Computed values

[r²SCAN+rVV10 on r²SCAN geometries] excess Sn atom in non-crystalline Al2O3, q = +3, midgap Fermi level, mean over the most stable site in each supercell (remark: not checked against measurements; a learned potential made the glass): E_sol (ref. bulk Sn) = 2.73 eV, solution energy relative to an isolated Sn atom = -0.66 eV
[r²SCAN+rVV10] bare copper(111), reaction SiH3(NSi2H6) → SiH2(NSi2H6)* + H*, surface cell area 0.88 nm²: Bader charge on the reacting Cu atom in the transition state = -0.04 e, Bader charge on the reacting Si atom in the transition state = 2.30 e, Bader charge on the reacting H atom in the transition state = -0.37 e
[rev-vdW-DF2//r²SCAN+rVV10] bare molybdenum(110), tricarbonyl(cycloheptatriene)molybdenum adsorbed on a full inhibitor layer of (dimethylamino)trimethylsilane (bound by SiMe3(NMe2) → SiC5H14N* + ½ H2; 2.0 per nm²), surface cell area 1.54 nm² (remark: not checked against measurements; it binds more strongly between the inhibitors): molecular adsorption energy (negative if bound) = -0.50 eV
[CCSD(T)//ωB97X-D3(BJ)] gaseous BHBr, name: bromohydridoboron: IE_ad = 7.44 eV
[DFT-HSE06] zircon-type HfSiO4, Si-site La (remark: a charge may not be stable; not checked against measurements): FWHM at 300 K of the luminescence from electron capture by a centre of charge 0 = 0.89 eV
[r²SCAN molecular dynamics] initially bare Si(100), with buckled dimers (p(2×2)), after adding 10.2 Cl per nm², one impact of a neutral 25 eV Ar atom, incident along the normal, aimed at a point 0.1 Å from the middle of the widest gap between the top atoms, on a line that passes 0.29 Å from Cl 1.1 Å below the top and 0.60 Å from Si 3.0 Å below the top, slab at 0 K, depths below the host's highest atom, negative above it (remark: one trajectory, not a mean): nearest-neighbor distance of the projectile at t = 60.1 fs = 3.00 Å, nearest-neighbor distance of the projectile at t = 91.1 fs = 2.71 Å, nearest-neighbor distance of the projectile at t = 164.9 fs = 3.55 Å, nearest-neighbor distance of the projectile at t = 200.9 fs = 3.75 Å, nearest-neighbor distance of the projectile at t = 236.9 fs = 3.83 Å, nearest-neighbor distance of the projectile at t = 308.9 fs = 3.99 Å
[r²SCAN on r²SCAN+rVV10 geometries] a-HfO2 (6.7 OH/nm²), intact adsorbed MoF6, adsorbed at a surface density of 0.84 × 10¹⁴ per cm² (remark: one small patch, and a learned potential made the glass; partly dissociated, with a bond stretched by over 18%; a bond of the surface opens): change in vacuum level on adsorption (after minus before) = 0.84 eV
[DFT-HSE06] interstitial-type H defect near the boundary of non-crystalline HfO2 on non-crystalline In3GaZn2O8, 0.6 Å from interface 1 on the amorphous HfO2 side, bonded to 1 O when charged +1 and to 2 Hf + 1 Zn when charged -1, EF at the valence-band top of amorphous In3GaZn2O8, relative to molecular H2 (remark: one site in one model; not checked against measurements): E^f (q = +1) = -2.48 eV, E^f (q = 0) = 2.40 eV, E^f (q = -1) = 3.80 eV